Calculated properties

DFT-r2SCAN predicts that monoclinic CsSbO₂ in C2/c has an average vibrational frequency of the cesium atoms of 62 cm-1, an average vibrational frequency of the antimony atoms of 160 cm-1 and an average vibrational frequency of the oxygen atoms of 378 cm-1.
DFT-r2SCAN gives orthorhombic potassium aurate in Pmmm an average vibrational frequency of the potassium atoms of 138 cm-1, an average vibrational frequency of the gold atoms of 148 cm-1 and an average vibrational frequency of the oxygen atoms of 431 cm-1.
DFT-r2SCAN predicts that monoclinic Ca₂Zr₃O₈ in C2/m has an average vibrational frequency of the calcium atoms of 210 cm-1, an average vibrational frequency of the zirconium atoms of 226 cm-1 and an average vibrational frequency of the oxygen atoms of 421 cm-1.
DFT-r2SCAN predicts that orthorhombic BaVO₃Cl in Pnma has an average vibrational frequency of the barium atoms of 89 cm-1, an average vibrational frequency of the vanadium atoms of 372 cm-1, an average vibrational frequency of the oxygen atoms of 437 cm-1 and an average vibrational frequency of the chlorine atoms of 159 cm-1.